When Cu<sub>2</sub>SiTeSe<sub>2</sub> in Imm2 is calculated with DFT (r2SCAN), the volume is 22.4 Å³/atom.